Computed values

yttrium telluride (YTe2) (No. 129), neutral N interstitial defect (N(i)), 24-atom cell | vdW-DF-C09 (remark: doubtful) | density of states within about 0.4 eV of the Fermi level 0.413 states/eV per atom
LiBa2AgP2 (P-6m2), (11-20) surface, 4.4 Å film | HSE06 | electron affinity 1.70 eV
intermetallic V5Pt4Ni (No. 123), (101) facet, 5.3 Å film | r²SCAN | work function 4.58 eV
A15 V3Co, Ge atom occupying a Co lattice site (Ge(Co)), 1 in 8 | optB86b-vdW | density of states within about 0.4 eV of the Fermi level 1.098 states/eV per atom